Calculated properties

ScMgAgIn (space group F-43m)
functional: r2SCAN meta-GGA
wavelength of the dip in reflectivity: 510 nm
R_min at the reflectivity dip: 35 %

TiCu2Au3 (space group P4/mmm)
functional: r2SCAN meta-GGA
wavelength of the dip in reflectivity: 460 nm
R_min at the reflectivity dip: 54 %

CaSi3 (space group I4/mmm)
functional: r2SCAN meta-GGA
wavelength of the dip in reflectivity: 480 nm
R_min at the reflectivity dip: 52 %

SmAgAs2 (space group P4/nmm)
functional: r2SCAN meta-GGA
wavelength of the dip in reflectivity: 410 nm
R_min at the reflectivity dip: 37 %

Mn2Cu4InSn (space group R-3m)
functional: r2SCAN meta-GGA
wavelength of the dip in reflectivity: 490 nm
R_min at the reflectivity dip: 46 %

IrIn6Sb2 (space group P-62m)
functional: r²SCAN+rVV10
wavelength of the dip in reflectivity: 410 nm
R_min at the reflectivity dip: 61 %

Ba2Cu6P5 (space group I4/mmm)
functional: r2SCAN meta-GGA
wavelength of the dip in reflectivity: 510 nm
R_min at the reflectivity dip: 17 %

TiTaAu (space group P4/nmm)
functional: r2SCAN meta-GGA
wavelength of the dip in reflectivity: 700 nm
R_min at the reflectivity dip: 52 %

BaLaGa (space group P4/nmm)
functional: r2SCAN meta-GGA
wavelength of the dip in reflectivity: 620 nm
R_min at the reflectivity dip: 50 %

MgRh2P (space group Pnma)
functional: r2SCAN meta-GGA
wavelength of the dip in reflectivity: 410 nm
R_min at the reflectivity dip: 35 %

Pd2AgZn2 (space group P4/mbm)
functional: r2SCAN meta-GGA
wavelength of the dip in reflectivity: 520 nm
R_min at the reflectivity dip: 50 %

InTi3Se6 (space group R-3)
functional: r²SCAN+rVV10
wavelength of the dip in reflectivity: 520 nm
R_min at the reflectivity dip: 24 %

Sr2Cu4Ga3Al (space group P-4m2)
functional: r2SCAN meta-GGA
wavelength of the dip in reflectivity: 710 nm
R_min at the reflectivity dip: 69 %

La2MgAl7 (space group P-4m2)
functional: r2SCAN meta-GGA
wavelength of the dip in reflectivity: 560 nm
R_min at the reflectivity dip: 59 %

RhRuO4 (space group I4_1md)
functional: r2SCAN meta-GGA
wavelength of the dip in reflectivity: 500 nm
R_min at the reflectivity dip: 25 %

Mo4Ni2C (space group Fd-3m)
functional: r2SCAN meta-GGA
wavelength of the dip in reflectivity: 470 nm
R_min at the reflectivity dip: 57 %

Ti2Ni2Sn (space group Cmmm)
functional: r2SCAN meta-GGA
wavelength of the dip in reflectivity: 520 nm
R_min at the reflectivity dip: 51 %

LaCeCu2Ge2 (space group P-3m1)
functional: r2SCAN meta-GGA
wavelength of the dip in reflectivity: 440 nm
R_min at the reflectivity dip: 38 %

Ba2PdGa3Ge4 (space group P-4m2)
functional: r2SCAN meta-GGA
wavelength of the dip in reflectivity: 510 nm
R_min at the reflectivity dip: 49 %

Y3PdAl5 (space group P-62m)
functional: r2SCAN meta-GGA
wavelength of the dip in reflectivity: 400 nm
R_min at the reflectivity dip: 46 %

Mg4Pd2PtAg (space group R-3m)
functional: r2SCAN meta-GGA
wavelength of the dip in reflectivity: 490 nm
R_min at the reflectivity dip: 54 %

Ce2SnO2 (space group I4/mmm)
functional: r2SCAN meta-GGA
wavelength of the dip in reflectivity: 440 nm
R_min at the reflectivity dip: 16 %

Cu5Si2 (space group Cmcm)
functional: r2SCAN meta-GGA
wavelength of the dip in reflectivity: 470 nm
R_min at the reflectivity dip: 46 %

KBaHg6 (space group P-6m2)
functional: r2SCAN meta-GGA
wavelength of the dip in reflectivity: 550 nm
R_min at the reflectivity dip: 20 %